{"compound": "tetragonal Ba1 Pt1 Si3", "space_group": "No. 107", "method": "r2SCAN", "V/N [Å3/atom]": 20}
{"compound": "AlSb/AlGaSb₂ heterostructure with a cation-first interface and −1% strain in AlGaSb₂", "method": "Our DFT code (LDA)", "remark": "positive if it keeps its carrier in the second material", "valence band edge offset [eV]": 0.191, "CBM offset [eV]": 0.514}
{"compound": "orthorhombic zirconium digermanide", "space_group": "No. 63", "system": "Heᵢ", "method": "r2SCAN", "He–host binding energy for a single guest atom [eV]": -2.75, "relaxation volume of one He interstitial [Å3]": 8.2, "change in the cell's net magnetic moment due to a single helium interstitial [μB]": 0.00}
{"compound": "LaNi4B", "space_group": "P6/mmm", "method": "r2SCAN", "calculated density [g cm⁻³]": 8.27, "energy above the convex hull of competing phases [meV/atom]": -1, "energy of cohesion [eV atom⁻¹]": 5.15, "electronic DOS g(EF) [per eV per atom]": 0.43}
{"compound": "Gd2SnI2", "space_group": "P-3m1", "method": "r²SCAN+rVV10", "largest atom-resolved magnetic moment [μB]": 7.10, "spontaneous magnetization [T]": 0.00, "energy of the lowest non-ferromagnetic order relative to the ferromagnetic state [meV per magnetic atom]": -16}
{"compound": "ScMg2", "space_group": "P-3m1", "method": "PBE", "V/N [Å3/atom]": 24}
{"compound": "Ca3CdS4", "space_group": "Pm-3m", "method": "GW (G₀W₀@r²SCAN)", "calculated electronic band gap [eV]": 1.6}
{"compound": "orthorhombic Cs1 Cu8 Sr1", "space_group": "No. 63", "method": "PBE", "net magnetic moment μ [Bohr magnetons per atom]": 0.0}
{"compound": "CdI2-type magnesium diiodide", "space_group": "No. 164", "method": "rev-vdW-DF2", "calculated density [g cm⁻³]": 4.49, "lab value": "density = 4.43 g/cm³ (298 K)"}
{"compound": "⅓ H + ⅓ NC + ⅓ SiH3 on the C face of 3C-SiC(111) at +2.2% strain", "method": "Our DFT code (r²SCAN)", "χ [eV]": 5.76}
{"compound": "Rb7GdO5", "space_group": "P1", "method": "r2SCAN", "calculated density [g cm⁻³]": 4.33, "energy above the convex hull of competing phases [meV/atom]": 3, "energy of cohesion [eV atom⁻¹]": 3.42}
{"compound": "brown phase BaNd₂CuO₅", "method": "r2SCAN", "remark": "4f moments left out; the magnetic order is undecided", "net magnetic moment μ [Bohr magnetons per atom]": 0.1}
{"compound": "LaCo2GeSi", "space_group": "I4mm", "system": "(001) surface", "method": "RPBE", "DFT-RPBE N₂ dissociation barrier starting from the gas-phase molecule [eV]": 0.61, "dissociation barrier of adsorbed N₂ (RPBE) [eV]": 1.03, "DFT-RPBE transition state energy for dissociative chemisorption of N₂ [eV]": 0.61, "non-dissociative N₂ adsorption energy with the RPBE functional [eV]": -0.42, "dissociative chemisorption energy of N₂ with fragments on neighbouring sites at the RPBE level [eV]": -2.38}
{"compound": "RbAlO2", "space_group": "I-42d", "method": "DD-r²SCANH with spin-orbit coupling", "calculated electronic band gap [eV]": 7.8}
{"compound": "AuVS2", "space_group": "P-6m2", "system": "(0001) surface", "method": "PBE", "γ_surf [J m⁻²]": 0.9}
{"compound": "orthorhombic In1 Lu1 Rh1", "space_group": "No. 62", "method": "r2SCAN", "net magnetic moment μ [Bohr magnetons per atom]": 0.0}
{"compound": "hexagonal Ba2 Br1 Ni2", "space_group": "No. 187", "method": "r2SCAN", "V/N [Å3/atom]": 28}
{"compound": "beta-pentalithium aluminate", "method": "DD-r²SCANH", "calculated electronic band gap [eV]": 9.0}
{"compound": "triclinic Br6 Cl1 Hf2(001) slab", "space_group": "No. 2", "system": "against: TiO2", "method": "r²SCAN+rVV10", "semilocal ionisation potential IP = E_vac − EV [eV]": 4.74, "semilocal EA [eV]": 4.25}
{"compound": "LaAgO2", "space_group": "R-3m", "method": "r2SCAN", "calculated density [g cm⁻³]": 5.95, "energy above the convex hull of competing phases [meV/atom]": 23, "energy of cohesion [eV atom⁻¹]": 5.49}
{"compound": "ZnTe grown at 900 °C and anion share 0.2 with P and S doping concentrations of 10^17 and 10^17.5 cm⁻³", "method": "Our DFT code (r²SCAN)", "log10 hole carrier concentration (cm-3)": 17.80, "log10 of the compensating charge concentration in cm⁻³": 12.03, "μ − μ_sat [eV]": -0.825}
{"compound": "monoclinic Ag1 C1 La1(110) slab", "space_group": "No. 12", "method": "r²SCAN+rVV10", "γ_surf [J m⁻²]": 0.6}
{"compound": "HoOCl", "space_group": "P4/nmm", "method": "r2SCAN", "remark": "4f moments left out", "net magnetic moment μ [Bohr magnetons per atom]": 0.0}
{"compound": "InOF", "space_group": "Fddd", "method": "r²SCAN+rVV10", "net magnetic moment μ [Bohr magnetons per atom]": 0.0}
{"compound": "SiC: 4H-SiC with 3 N added and 1 C removed, structure 156669", "method": "r2SCAN", "energy relative to the starting structure [eV]": -1.97}
{"compound": "orthorhombic H4 Mg1 Sr1", "space_group": "No. 36", "method": "rev-vdW-DF2", "calculated density [g cm⁻³]": 2.60}
{"compound": "CsMgPt5Bi2", "space_group": "P4/mmm", "method": "r²SCAN+rVV10", "bulk modulus B [GPa]": 59, "modulus of rigidity [GPa]": 35, "modulus of elasticity in tension [GPa]": 88}
{"compound": "trigonal lithium hexachlorohafnate", "space_group": "No. 162", "method": "r²SCAN+rVV10", "net magnetic moment μ [Bohr magnetons per atom]": 0.0}
{"compound": "monoclinic Au1 Pd2 Ra2 Tl1", "space_group": "No. 8", "method": "r2SCAN", "calculated density [g cm⁻³]": 10.18, "energy of cohesion [eV atom⁻¹]": 3.27, "electronic DOS g(EF) [per eV per atom]": 0.584}
{"compound": "rhombohedral Ca2 Ni9 Sr1", "space_group": "No. 166", "method": "r2SCAN", "net magnetic moment μ [Bohr magnetons per atom]": 0.3}
{"compound": "GaN doped to 10^15 cm⁻³ with magnesium, grown at 920 °C in 10^0 bar of hydrogen with the anion chemical potential a fraction 1 of the way from the anion-poor to the anion-rich limit, and subsequently annealed at 920 °C", "method": "VASP (PBEsol with hybrid band edges)", "remark": "hydrogen from H2 or its compound with the anion, whichever gives it the lower chemical potential", "acceptor transition level relative to the VBM [eV]": 0.529}
{"compound": "orthorhombic potassium metastannate", "space_group": "No. 62", "method": "r2SCAN", "modulus of rigidity [GPa]": 24, "modulus of elasticity in tension [GPa]": 64}